DFT results

formula  space group  system  functional  calculated electronic band gap [eV]  measured
Zr2Si(10-10) surface  P-62m  19.0-Å-thick slab  HSE06  0.00  bulk Zr2Si (tetragonal, I4/mcm): band gap = 0 eV (metallic, no gap)
IrPt3Sb8(0001) surface  R-3  11.2-Å-thick slab  vdW-DF2  0.00  -
MgAgCl3  R-3  (11-20) surface, 9.7 Å film  HISS  5.07  -
LuAu3(100) surface  Pmmn  4.9-Å-thick slab  HISS+SOC  0.00  -
NaRuO3  C2/m  -  r2SCAN  0.00  -
IrTe5(010) surface  C2/m  4.1-Å-thick slab  MS1  0.00  -
TiSiC2(11-20) surface  P3m1  4.9-Å-thick slab  HSE06  1.18  -
Sc2NiGa  -  thin film exposing the (110) face, ~9 Å thick, indexed on the ordered crystal's axes, outermost Ni replaced by Pd  HSE06  0.00  -